DFT results

## Cs4HBr3 (Cmmm), neutral H interstitial, 32-atom cell
DFT (r2SCAN) results
max. displacement of host atoms: 2.953 Å